Relaxed structures from a DFT study of B on O's site in Zn2SnO4 (P4122)

They can include metastable forms and reference structures, such as a clean host or a free molecule. Learned potentials proposed many of the starting structures, and made any amorphous part.

A periodic cell (BO63Sn16Zn32, charge -3), relaxed in r2SCAN with forces of up to 0.29 eV/Å left:
112
Lattice="6.133 6.133 -8.6148 6.133 -6.133 -8.6148 -6.133 6.133 -8.6148" pbc="T T T"
Zn 4.754 6.125 -23.726
O 6.11 4.591 -23.607
O 4.496 6.077 -21.695
O 4.569 3.221 -21.592
O 7.719 3.214 -21.462
Zn 6.108 4.865 -21.487
Zn 4.531 7.675 -20.502
O 2.92 4.556 -19.488
Sn 7.56 3.059 -19.402
O 6.216 4.576 -19.427
O 2.914 1.576 -19.309
O 6.187 1.566 -19.327
O 9.068 1.575 -19.311
O 2.795 7.687 -19.344
Zn 4.576 4.588 -18.329
O 1.555 0.059 -17.296
O 7.702 0.07 -17.282
O 1.57 2.936 -17.32
O 7.702 2.909 -17.322
O 1.571 6.2 -17.29
Sn 3.111 7.563 -17.295
O 1.572 9.063 -17.315
O 4.556 0.063 -17.185
O 10.695 0.057 -17.189
Sn 3.057 1.434 -17.234
Zn 6.126 1.369 -17.239
Sn 9.199 1.438 -17.238
O 4.55 2.921 -17.155
Zn 0.042 7.526 -17.202
O 4.447 6.056 -17.046
Zn 1.57 4.596 -16.156
Zn 7.71 4.484 -16.093
O 3.192 1.575 -15.162
O 9.324 1.598 -15.175
O 3.213 7.722 -15.186
Zn 4.756 -0.005 -15.096
O -0.06 1.568 -15.15
O 6.068 1.568 -15.138
Sn -1.425 3.075 -15.081
Sn 4.685 3.067 -15.082
Zn -1.356 6.142 -15.062
O -0.024 7.701 -15.098
O 3.212 -1.558 -15.008
O 3.195 4.545 -14.978
O -0.048 4.574 -15.025
O 6.067 4.559 -15.011
Zn 4.703 6.134 -15.032
Sn -1.384 9.212 -15.04
Zn 1.54 1.584 -13.976
Zn 7.686 1.561 -14.004
Zn 1.602 7.702 -13.997
O 4.563 -2.929 -13.044
O 4.572 -0.063 -13.004
O -1.624 3.227 -13.047
O 4.565 3.2 -13.009
O -1.571 6.082 -12.976
O 4.559 6.076 -12.966
O 7.694 -2.942 -12.858
Sn 3.057 -1.425 -12.942
Zn 6.115 -1.396 -12.944
Sn 9.176 -1.445 -12.949
O 7.666 -0.071 -12.897
O 7.682 3.218 -12.85
O 1.593 3.258 -12.914
Sn 3.06 4.686 -12.907
Zn 0.004 4.753 -12.912
Zn 6.125 4.753 -12.929
O 1.588 6.094 -12.869
O 1.575 -0.028 -12.829
Zn 4.576 1.542 -11.859
Zn -1.556 7.692 -11.842
O 2.938 -1.582 -10.855
O 2.904 4.505 -10.851
O -3.241 4.571 -10.863
Sn 7.56 -3.058 -10.779
O 6.177 -1.561 -10.837
Zn 7.475 0.014 -10.783
Sn 1.356 3 -10.763
Sn 7.526 3.075 -10.767
O 6.159 4.584 -10.828
O 0.047 4.67 -10.843
Zn 1.391 6.127 -10.767
O 6.182 -4.56 -10.717
O 6.16 1.574 -10.715
Zn 1.477 -0.007 -10.635
B -0.145 1.478 -10.586
O 3.04 1.507 -10.644
Zn 4.571 -1.525 -9.675
Zn -1.559 4.588 -9.737
Zn 4.534 4.55 -9.686
Zn 6.129 -4.756 -8.619
Zn 0.075 1.098 -8.593
Sn 3.127 1.465 -8.591
O -1.649 2.988 -8.556
O 1.747 2.98 -8.639
O 4.557 -3.196 -8.54
O 1.765 -0.044 -8.531
O 4.635 0.072 -8.53
O 4.646 2.941 -8.497
Zn 1.587 4.574 -7.55
Zn -4.561 4.568 -7.544
O -0.048 1.538 -6.574
O 3.264 1.585 -6.505
Sn -1.419 3.067 -6.52
O 3.221 -1.572 -6.377
O 3.223 4.543 -6.393
O -0.046 4.57 -6.43
Zn 1.573 1.553 -5.427
Sn 3.061 -1.426 -4.314
O 1.554 -0.052 -4.271
Zn -1.56 1.583 -3.246
Zn 1.363 0.005 -2.168

A periodic cell (BO63Sn16Zn32, charge -3, atomic moments summing to 1.4 μB), relaxed in r2SCAN with forces of up to 0.13 eV/Å left:
112
Lattice="6.133 6.133 -8.6148 6.133 -6.133 -8.6148 -6.133 6.133 -8.6148" pbc="T T T"
Zn 4.752 6.121 -23.723
O 6.102 4.581 -23.611
O 4.492 6.067 -21.703
O 4.553 3.208 -21.602
O 7.736 3.198 -21.462
Zn 6.105 4.86 -21.487
Zn 4.538 7.686 -20.501
O 6.175 4.495 -19.455
O 2.916 4.556 -19.488
Sn 7.567 3.05 -19.404
O 2.92 1.577 -19.303
O 6.194 1.559 -19.325
O 9.076 1.577 -19.303
O 2.802 7.692 -19.335
Zn 4.576 4.597 -18.327
O 1.56 0.055 -17.287
O 7.703 0.071 -17.271
O 1.573 2.936 -17.317
O 7.706 2.909 -17.324
O 1.579 6.198 -17.287
Sn 3.105 7.567 -17.282
O 1.575 9.067 -17.313
O 4.555 0.058 -17.177
O 10.697 0.053 -17.185
Sn 3.06 1.433 -17.227
Zn 6.126 1.364 -17.24
Sn 9.201 1.436 -17.229
O 4.549 2.925 -17.153
Zn 0.042 7.524 -17.206
O 4.487 6.098 -17.074
Zn 7.707 4.5 -16.106
Zn 1.572 4.596 -16.149
O -0.063 1.569 -15.151
O 3.192 1.578 -15.159
O 9.325 1.598 -15.171
O 3.218 7.719 -15.177
Zn 4.745 -0.004 -15.087
O 6.066 1.565 -15.139
Sn -1.428 3.081 -15.091
Sn 4.687 3.068 -15.079
Zn -1.356 6.142 -15.064
O -0.022 7.702 -15.102
O 3.214 -1.573 -14.996
O 6.077 -1.563 -15.032
O -0.048 4.574 -15.027
O 3.206 4.551 -14.984
O 6.069 4.559 -15.013
Zn 4.708 6.132 -15.042
Sn -1.39 9.203 -15.049
Zn 1.534 1.587 -13.966
Zn 7.685 1.563 -14.004
Zn 1.6 7.695 -14.001
O -1.628 3.233 -13.053
O 4.565 -2.937 -13.025
O 4.573 -0.069 -12.997
O 4.568 3.2 -13.009
O -1.571 6.085 -12.979
O 4.561 6.07 -12.966
O 7.693 -2.947 -12.854
Sn 3.063 -1.434 -12.931
Zn 6.12 -1.389 -12.936
Sn 9.173 -1.449 -12.95
O 1.584 -0.06 -12.894
O 7.671 -0.07 -12.896
O 1.583 3.259 -12.915
Zn 0.004 4.746 -12.906
Sn 3.057 4.68 -12.905
Zn 6.126 4.755 -12.927
O 1.588 6.094 -12.875
O 7.684 3.218 -12.848
Zn 4.574 1.544 -11.854
Zn -1.549 7.69 -11.841
O 2.918 -1.57 -10.852
O -3.239 4.567 -10.865
Sn 7.561 -3.06 -10.774
O 6.179 -1.565 -10.833
Zn 7.483 0.013 -10.779
Sn 7.522 3.077 -10.767
O 2.902 4.533 -10.846
O 6.16 4.586 -10.823
O 0.04 4.714 -10.841
Zn 1.405 6.138 -10.773
O 6.189 -4.567 -10.713
Zn 1.395 0.004 -10.678
O 3.051 1.548 -10.651
O 6.168 1.57 -10.715
Sn 1.343 3.038 -10.737
B -0.094 1.452 -10.65
Zn 4.562 -1.522 -9.682
Zn 4.53 4.542 -9.684
Zn -1.552 4.575 -9.734
Zn 6.133 -4.76 -8.615
O 4.556 -3.198 -8.55
Zn 0.088 1.156 -8.608
Sn 3.126 1.455 -8.615
O 1.743 2.983 -8.613
O 1.747 -0.028 -8.517
O 4.638 0.066 -8.533
O 4.648 2.936 -8.499
O -1.663 2.998 -8.53
Zn -4.563 4.565 -7.532
Zn 1.577 4.579 -7.536
O -0.05 1.545 -6.565
O 3.267 1.577 -6.517
Sn -1.421 3.064 -6.497
O 3.217 -1.57 -6.383
O 3.219 4.534 -6.39
Zn 1.581 1.553 -5.436
Sn 3.057 -1.418 -4.322
O 1.551 -0.045 -4.267
Zn -1.552 1.561 -3.238
Zn 1.372 -0.001 -2.16

A periodic cell (BO63Sn16Zn32, charge -1), relaxed in r2SCAN with forces of up to 0.20 eV/Å left:
112
Lattice="6.133 6.133 -8.6148 6.133 -6.133 -8.6148 -6.133 6.133 -8.6148" pbc="T T T"
Zn 4.721 6.127 -23.772
O 6.105 4.599 -23.681
O 4.557 6.04 -21.74
O 4.63 3.219 -21.585
O 7.735 3.212 -21.566
Sn 3.093 4.687 -21.562
Zn 6.209 4.824 -21.62
Zn 4.313 7.771 -20.624
O 2.997 4.56 -19.481
Sn 7.291 3.109 -19.389
O 2.915 1.578 -19.315
O 8.955 1.616 -19.328
O 2.783 7.71 -19.306
O 6.053 5.969 -19.235
Zn 4.625 4.665 -18.304
O 1.564 0.079 -17.3
Sn 9.165 1.462 -17.286
O 1.591 2.948 -17.323
O 1.613 6.19 -17.271
O 1.601 9.08 -17.309
O 4.542 0.048 -17.171
O 10.673 0.08 -17.231
Zn 6.142 1.33 -17.225
Sn 3.073 1.448 -17.249
O 7.673 2.877 -17.229
O 4.554 2.973 -17.171
Zn 0.049 7.498 -17.21
Sn 3.095 7.588 -17.242
O 4.59 6.223 -17.075
Zn 7.69 4.512 -16.125
Zn 1.568 4.58 -16.135
O -0.062 1.568 -15.161
O 3.205 1.588 -15.185
O 9.337 1.583 -15.193
O 3.224 7.73 -15.166
Zn 4.746 -0.011 -15.085
O 6.052 1.56 -15.132
Sn -1.442 3.073 -15.12
Sn 4.699 3.075 -15.087
O -0.015 7.689 -15.12
O 3.196 4.542 -14.965
O -0.053 4.554 -15.022
O 6.053 4.585 -15.006
Zn -1.345 6.131 -15.043
Zn 4.673 6.142 -14.991
Sn -1.361 9.204 -15.043
Zn 1.555 1.535 -14.021
Zn 7.689 1.56 -14.036
Zn 1.598 7.659 -13.971
O -1.66 3.249 -13.085
O 4.61 -2.961 -13.033
O 4.591 -0.089 -13.011
O 4.549 3.175 -13.009
O -1.585 6.056 -12.979
Sn 3.107 -1.507 -12.939
Zn 6.164 -1.375 -12.947
O 1.644 -0.075 -12.856
O 7.729 -0.056 -12.893
O 1.549 3.154 -12.864
Sn 3.025 4.622 -12.876
Zn -0.016 4.721 -12.902
Zn 6.093 4.762 -12.918
O 1.555 6.026 -12.876
O 4.506 6.041 -12.915
O 7.747 -2.922 -12.837
O 7.675 3.205 -12.846
Zn 4.603 1.517 -11.874
Zn -1.559 7.659 -11.844
Zn 4.5 7.7 -11.813
O 3.11 -1.639 -10.884
B -0.28 1.118 -10.928
O -3.238 4.556 -10.866
Sn 7.591 -3.052 -10.772
O 6.252 -1.538 -10.839
Zn 7.522 0.026 -10.781
Sn 7.505 3.097 -10.763
O 2.851 4.438 -10.822
O 0.029 4.503 -10.839
O 6.145 4.591 -10.817
O 6.182 -4.532 -10.732
O 6.168 1.572 -10.694
Sn 1.307 2.882 -10.747
Zn 1.378 6.052 -10.749
O -0.004 7.51 -10.685
Zn 1.898 -0.142 -10.643
O 3.073 1.493 -10.616
Zn 4.661 -1.54 -9.674
Zn -1.567 4.582 -9.72
Zn 4.502 4.562 -9.7
O 1.58 6.157 -8.658
Zn 6.123 -4.747 -8.635
O 4.567 -3.201 -8.56
O 1.689 0.043 -8.564
Sn 3.155 1.466 -8.552
O -1.514 2.9 -8.566
O 1.609 2.863 -8.584
O 4.633 0.056 -8.512
O 4.617 2.948 -8.498
Zn 0.134 1.291 -8.407
Zn -4.537 4.593 -7.555
Zn 1.593 4.553 -7.545
O 3.274 1.582 -6.481
Sn -1.402 3.066 -6.487
O 3.198 -1.56 -6.397
O -0.053 1.539 -6.426
O 3.228 4.5 -6.396
O -2.885 4.551 -6.411
O -0.034 4.561 -6.421
Zn 1.601 1.57 -5.365
Sn 3.019 -1.415 -4.332
O 1.53 -0.049 -4.249
Zn 1.346 0.016 -2.155

A periodic cell (BO63Sn16Zn32, charge +1), relaxed in r2SCAN with forces of up to 0.27 eV/Å left:
112
Lattice="6.133 6.133 -8.6148 6.133 -6.133 -8.6148 -6.133 6.133 -8.6148" pbc="T T T"
Zn 4.768 6.126 -23.714
O 6.083 4.565 -23.603
O 4.54 3.181 -21.659
O 4.634 6.05 -21.562
Zn 6.114 4.646 -21.504
Sn 3.086 4.682 -21.55
O 7.699 3.295 -21.448
Zn 4.35 7.723 -20.67
O 2.886 4.559 -19.486
O 6.007 4.38 -19.444
O 2.926 1.59 -19.28
O 6.201 1.594 -19.309
O 9.048 1.579 -19.272
Sn 7.576 3.087 -19.343
O 2.942 7.754 -19.339
Zn 4.405 4.446 -18.273
O 4.798 6.296 -17.513
O 1.545 0.055 -17.263
O 7.683 0.074 -17.256
O 1.573 2.947 -17.301
O 7.71 2.95 -17.277
O 1.674 6.197 -17.31
Sn 3.175 7.566 -17.294
O 1.646 9.047 -17.315
O 10.674 0.046 -17.187
Sn 3.032 1.433 -17.206
Zn 6.12 1.38 -17.236
Sn 9.185 1.435 -17.204
Zn 0.055 7.486 -17.223
O 4.539 0.08 -17.115
O 4.53 2.912 -17.109
Zn 1.547 10.693 -16.152
Zn 7.671 4.546 -16.07
Zn 1.571 4.603 -16.144
O -0.043 7.716 -15.168
O 3.257 7.669 -15.21
Zn 4.79 0.013 -15.068
O -0.076 1.573 -15.132
O 3.205 1.598 -15.144
O 6.073 1.6 -15.12
O 9.361 1.587 -15.133
Sn -1.428 3.102 -15.098
Sn 4.689 3.09 -15.054
O -0.084 4.624 -15.076
Zn -1.442 6.169 -15.122
Sn -1.444 9.192 -15.132
O 9.362 -1.559 -15.004
O 3.224 4.603 -14.977
O 6.028 4.612 -14.993
O 3.172 -1.576 -14.947
Zn 4.714 6.159 -14.91
Zn 1.557 1.726 -14.093
Zn 7.69 1.574 -14.012
Zn 1.567 7.734 -14.03
O 4.554 -2.972 -12.98
O 4.654 -0.108 -13.01
O -1.585 3.248 -13.024
O 4.533 3.194 -12.991
Zn -0.002 4.933 -13.006
O -1.625 6.139 -13.035
Sn 3.148 -1.46 -12.877
Zn 6.201 -1.404 -12.946
O 7.755 -0.046 -12.88
O 1.472 3.303 -12.941
Sn 3.009 4.667 -12.855
Zn 6.107 4.744 -12.879
O 4.528 6.029 -12.871
O 1.597 6.154 -12.886
O 7.721 -2.93 -12.841
O 7.708 3.211 -12.828
O 1.824 0.174 -12.746
Zn 4.709 1.531 -11.94
Zn -1.541 7.694 -11.821
Zn 4.558 7.666 -11.797
B 1.893 0.562 -11.39
O 2.977 1.282 -10.896
O -0.115 4.862 -10.896
Sn 7.551 -3.076 -10.765
O 2.956 -1.626 -10.849
O 6.196 -1.569 -10.836
Zn 7.522 -0.016 -10.778
Sn 0.909 3.095 -10.819
Sn 7.542 3.09 -10.754
O 2.758 4.441 -10.829
O -3.245 4.579 -10.846
O 6.147 4.558 -10.794
Zn 1.399 6.165 -10.766
O 6.187 -4.573 -10.697
O 6.224 1.547 -10.708
Zn 0.39 0.013 -10.194
Zn 4.584 -1.574 -9.7
Zn 4.452 4.569 -9.74
Zn -1.626 4.662 -9.681
Sn 3.064 1.414 -8.711
O 1.608 2.907 -8.686
Zn 6.107 -4.769 -8.622
O 4.574 0.069 -8.61
O 4.543 2.906 -8.599
O 4.552 -3.211 -8.536
O -1.51 2.958 -8.513
O 1.527 0.1 -8.446
Zn 0.151 1.58 -8.255
Zn 1.582 4.583 -7.55
O 3.203 1.59 -6.598
O 3.2 -1.571 -6.369
Sn -1.471 3.1 -6.42
O -0.046 4.549 -6.416
O -0.11 1.577 -6.331
Zn 1.625 1.545 -5.351
Sn 3.05 -1.402 -4.302
O 1.534 -0.059 -4.233
Zn 1.349 -0.008 -2.135

A periodic cell (BO63Sn16Zn32, charge +3), relaxed in r2SCAN with forces of up to 0.28 eV/Å left:
112
Lattice="6.133 6.133 -8.6148 6.133 -6.133 -8.6148 -6.133 6.133 -8.6148" pbc="T T T"
Zn 4.738 6.15 -23.75
O 6.102 4.612 -23.672
Zn 6.169 4.813 -21.671
O 4.593 3.257 -21.6
O 4.601 6.053 -21.563
O 7.623 3.291 -21.406
Zn 4.389 7.732 -20.679
O 2.818 4.577 -19.524
O 2.929 1.621 -19.294
O 9.038 1.626 -19.291
O 6.177 1.668 -19.309
Sn 7.579 3.11 -19.347
O 3.004 7.728 -19.323
O 6.103 4.701 -19.002
Zn 4.197 4.225 -18.336
B 6.084 5.661 -17.989
O 4.84 6.079 -17.502
O 7.692 0.104 -17.278
O 1.593 2.944 -17.329
O 7.723 2.967 -17.299
O 1.722 6.173 -17.3
Sn 3.17 7.577 -17.29
O 1.677 9.038 -17.32
O 4.55 0.043 -17.154
O 10.673 0.078 -17.214
Sn 3.032 1.393 -17.217
Zn 6.117 1.362 -17.23
Sn 9.203 1.464 -17.224
Zn 0.123 7.491 -17.187
O 4.545 2.854 -17.107
Zn 1.558 10.697 -16.211
Zn 1.579 4.566 -16.129
Zn 7.698 4.397 -15.981
O -0.081 1.576 -15.158
O 3.195 1.563 -15.152
O 9.349 1.612 -15.154
O 3.289 7.637 -15.222
Zn 4.776 0.014 -15.082
O 6.078 1.59 -15.129
Sn -1.412 3.106 -15.111
Sn 4.677 3.057 -15.05
O -0.068 4.628 -15.062
Zn -1.408 6.175 -15.094
O -0.021 7.719 -15.138
Sn -1.376 9.235 -15.06
O 9.377 -1.549 -15.002
O 3.249 4.599 -14.995
O 6.04 4.596 -15.038
Zn 4.767 6.158 -14.903
Zn 1.538 1.614 -14.062
Zn 7.691 1.573 -14.012
Zn 1.579 7.699 -13.999
O 4.499 -2.944 -12.988
Sn 9.186 -1.433 -12.958
O 4.563 -0.072 -12.996
O 4.574 3.212 -13.004
O -1.559 3.255 -13.041
Zn 0.02 4.865 -12.973
O -1.582 6.128 -13.009
O 7.702 -2.921 -12.861
Sn 3.066 -1.441 -12.949
Zn 6.142 -1.359 -12.93
O 1.564 -0.03 -12.89
O 7.715 -0.041 -12.888
O 1.552 3.258 -12.95
Sn -3.054 4.73 -12.91
Sn 3.049 4.681 -12.882
Zn 6.134 4.731 -12.888
O 4.561 6.049 -12.892
O 1.6 6.128 -12.862
O 7.741 3.21 -12.836
Zn 4.716 1.563 -11.901
Zn -1.559 7.701 -11.839
Zn 4.547 7.684 -11.811
Zn 1.775 0.246 -10.966
Sn 1.181 2.966 -10.884
O 0.012 4.662 -10.869
Sn 7.501 -3.085 -10.792
O 6.155 -1.559 -10.84
O 2.87 -1.488 -10.848
Zn 7.496 -0.013 -10.783
Sn 7.59 3.084 -10.76
O 2.822 4.485 -10.848
O -3.201 4.576 -10.848
O 6.194 4.552 -10.821
Zn 1.395 6.135 -10.755
O 6.168 -4.586 -10.711
O 3.126 1.623 -10.692
O 6.257 1.553 -10.678
Zn 4.524 4.621 -9.767
Zn 4.57 -1.53 -9.686
Zn -1.56 4.624 -9.721
O 1.147 0.039 -8.875
Sn 3.263 1.664 -8.689
O 1.716 3.004 -8.673
O -4.597 6.183 -8.693
Zn 6.115 -4.76 -8.624
O 4.545 -3.167 -8.55
O 4.538 0.11 -8.572
O -1.47 2.885 -8.539
O 4.721 3.033 -8.517
Zn 0.226 1.809 -8.352
Zn 1.586 4.66 -7.513
O 3.216 1.619 -6.611
O 3.21 -1.535 -6.381
O -0.061 1.568 -6.438
Sn -1.455 3.082 -6.418
O -2.955 4.519 -6.389
O -0.061 4.556 -6.409
Zn 1.613 1.561 -5.35
O 1.56 -0.06 -4.26
Zn 1.354 -0.005 -2.164

A periodic cell (BO63Sn16Zn32, charge -2, atomic moments summing to 0.6 μB), relaxed in r2SCAN with forces of up to 0.26 eV/Å left:
112
Lattice="6.133 6.133 -8.6148 6.133 -6.133 -8.6148 -6.133 6.133 -8.6148" pbc="T T T"
Zn 4.748 6.121 -23.722
O 6.101 4.582 -23.612
O 4.491 6.067 -21.699
O 4.557 3.211 -21.601
O 7.733 3.204 -21.461
Zn 6.109 4.859 -21.487
Zn 4.539 7.679 -20.498
O 2.916 4.552 -19.492
Sn 7.567 3.054 -19.402
O 6.195 4.52 -19.441
O 2.919 1.578 -19.305
O 6.193 1.565 -19.327
O 9.077 1.581 -19.304
O 2.796 7.691 -19.333
Zn 4.577 4.596 -18.329
O 1.558 0.06 -17.289
O 7.705 0.075 -17.273
O 1.574 2.938 -17.319
O 7.709 2.911 -17.324
O 1.577 6.2 -17.286
Sn 3.104 7.567 -17.28
O 1.575 9.069 -17.317
O 4.551 0.063 -17.182
O 10.696 0.06 -17.188
Sn 3.057 1.436 -17.232
Zn 6.127 1.366 -17.241
Sn 9.199 1.438 -17.233
O 4.545 2.924 -17.154
Zn 0.041 7.525 -17.204
O 4.476 6.089 -17.068
Zn 7.709 4.501 -16.108
Zn 1.572 4.6 -16.148
O -0.067 1.57 -15.151
O 3.191 1.58 -15.165
O 9.323 1.599 -15.174
O 3.217 7.721 -15.176
Zn 4.747 -0.005 -15.091
O 6.063 1.567 -15.14
Sn -1.431 3.08 -15.089
Sn 4.686 3.068 -15.081
Zn -1.355 6.141 -15.062
O -0.024 7.703 -15.097
O 3.213 -1.568 -14.999
O 3.203 4.547 -14.978
O -0.05 4.57 -15.026
O 6.068 4.556 -15.017
Zn 4.705 6.131 -15.038
Sn -1.392 9.203 -15.049
Zn 1.532 1.586 -13.968
Zn 7.683 1.561 -14.004
Zn 1.601 7.695 -13.998
O -1.631 3.228 -13.052
O 4.566 -2.935 -13.031
Sn 9.174 -1.45 -12.952
O 4.574 -0.07 -12.999
O 4.566 3.198 -13.014
O -1.573 6.079 -12.976
O 4.559 6.067 -12.963
O 7.695 -2.947 -12.85
Sn 3.064 -1.434 -12.938
Zn 6.12 -1.394 -12.941
O 1.589 -0.057 -12.886
O 7.672 -0.073 -12.897
O 1.584 3.252 -12.908
Zn 0.006 4.744 -12.903
Sn 3.055 4.677 -12.899
Zn 6.126 4.75 -12.929
O 1.59 6.093 -12.872
O 7.684 3.215 -12.848
Zn 4.571 1.543 -11.855
Zn -1.548 7.686 -11.844
O 2.929 -1.577 -10.858
O -3.241 4.566 -10.865
Sn 7.565 -3.063 -10.772
O 6.183 -1.569 -10.833
Zn 7.479 0.016 -10.779
Sn 7.519 3.079 -10.768
O 2.912 4.528 -10.846
O 6.162 4.587 -10.824
O 0.044 4.704 -10.838
Zn 1.401 6.138 -10.772
O 6.19 -4.562 -10.718
Zn 1.423 0.013 -10.681
O 6.164 1.573 -10.717
Sn 1.352 3.04 -10.735
B -0.104 1.455 -10.636
O 3.046 1.534 -10.645
Zn 4.564 -1.521 -9.68
Zn 4.535 4.544 -9.682
Zn -1.552 4.576 -9.735
Zn 6.132 -4.755 -8.617
Zn 0.076 1.14 -8.608
Sn 3.131 1.459 -8.602
O 1.759 2.987 -8.62
O 4.555 -3.199 -8.547
O 1.748 -0.026 -8.533
O 4.638 0.066 -8.53
O 4.651 2.938 -8.497
O -1.673 3.001 -8.529
Zn -4.564 4.567 -7.536
Zn 1.581 4.578 -7.544
O -0.054 1.545 -6.564
O 3.266 1.577 -6.51
Sn -1.426 3.064 -6.502
O 3.216 -1.572 -6.381
O 3.219 4.533 -6.389
O -0.056 4.566 -6.424
Zn 1.576 1.551 -5.434
Sn 3.054 -1.423 -4.319
O 1.552 -0.049 -4.269
Zn -1.554 1.568 -3.243
Zn 1.371 0 -2.163

A periodic cell (BO63Sn16Zn32, atomic moments summing to 0.7 μB), relaxed in r2SCAN with forces of up to 0.19 eV/Å left:
112
Lattice="6.133 6.133 -8.6148 6.133 -6.133 -8.6148 -6.133 6.133 -8.6148" pbc="T T T"
Zn 4.77 6.126 -23.709
O 6.086 4.569 -23.602
O 4.542 3.183 -21.659
Sn 3.089 4.688 -21.552
O 4.642 6.057 -21.557
O 7.696 3.292 -21.457
Zn 6.117 4.649 -21.503
Zn 4.378 7.732 -20.653
O 2.885 4.561 -19.484
Sn 7.579 3.086 -19.352
O 6.004 4.372 -19.446
O 2.929 1.586 -19.282
O 6.202 1.588 -19.307
O 9.047 1.569 -19.271
O 2.944 7.755 -19.344
Zn 4.405 4.447 -18.271
O 4.804 6.294 -17.51
O 1.544 0.051 -17.264
O 7.683 0.069 -17.255
O 1.571 2.944 -17.299
O 7.709 2.943 -17.28
O 1.672 6.197 -17.313
Sn 3.177 7.569 -17.295
O 1.642 9.05 -17.314
O 10.677 0.039 -17.185
Sn 3.032 1.432 -17.208
Zn 6.12 1.378 -17.234
Sn 9.189 1.428 -17.198
Zn 0.055 7.485 -17.223
O 4.54 0.078 -17.113
O 4.533 2.911 -17.108
Zn 7.672 4.538 -16.071
Zn 1.569 4.603 -16.148
Zn 1.551 10.692 -16.149
O -0.045 7.713 -15.17
O 3.254 7.67 -15.208
Zn 4.791 0.014 -15.067
O -0.072 1.571 -15.132
O 3.207 1.595 -15.144
O 6.074 1.6 -15.119
O 9.362 1.583 -15.128
Sn -1.427 3.099 -15.098
Sn 4.688 3.091 -15.051
O -0.085 4.627 -15.078
Zn -1.447 6.169 -15.125
Sn -1.443 9.195 -15.133
O 9.36 -1.555 -15.007
O 3.221 4.605 -14.981
O 6.029 4.612 -14.992
O 3.174 -1.57 -14.939
Zn 4.713 6.16 -14.912
Zn 1.559 1.727 -14.095
Zn 7.692 1.576 -14.007
Zn 1.566 7.733 -14.035
O 4.554 -2.966 -12.982
O 4.653 -0.107 -13.008
O 4.532 3.193 -12.989
O -1.584 3.252 -13.027
O 1.467 3.311 -12.951
Zn -0.002 4.938 -13.011
O -1.625 6.142 -13.037
Sn 3.138 -1.455 -12.863
Zn 6.202 -1.405 -12.946
O 7.751 -0.044 -12.878
Sn 3.01 4.666 -12.858
Zn 6.107 4.746 -12.88
O 4.527 6.032 -12.872
O 1.597 6.153 -12.886
O 7.723 -2.927 -12.84
O 7.703 3.215 -12.83
O 1.827 0.193 -12.745
Zn 4.706 1.532 -11.937
Zn -1.54 7.698 -11.822
Zn 4.556 7.672 -11.8
B 1.887 0.579 -11.384
O 2.982 1.294 -10.896
O -0.117 4.858 -10.898
Sn 7.548 -3.08 -10.762
O 2.967 -1.637 -10.839
O 6.195 -1.567 -10.837
Zn 7.521 -0.013 -10.78
Sn 0.882 3.079 -10.836
Sn 7.542 3.092 -10.754
O 2.75 4.439 -10.831
O -3.245 4.583 -10.845
O 6.144 4.561 -10.796
Zn 1.398 6.157 -10.762
O 6.182 -4.576 -10.697
O 6.221 1.549 -10.708
Zn 0.41 -0.007 -10.186
Zn 4.589 -1.577 -9.694
Zn 4.45 4.566 -9.741
Zn -1.63 4.663 -9.68
Sn 3.061 1.418 -8.714
O 1.593 2.904 -8.7
Zn 6.107 -4.771 -8.623
O 4.573 0.069 -8.611
O 4.542 2.906 -8.602
O 4.555 -3.216 -8.536
O -1.507 2.963 -8.518
O 1.527 0.098 -8.435
Zn 0.147 1.573 -8.252
Zn 1.582 4.574 -7.552
O 3.199 1.593 -6.6
O 3.199 -1.572 -6.37
Sn -1.467 3.098 -6.427
O -0.044 4.551 -6.415
O -0.107 1.575 -6.327
Zn 1.626 1.547 -5.35
Sn 3.05 -1.402 -4.302
O 1.534 -0.058 -4.232
Zn 1.347 -0.006 -2.136
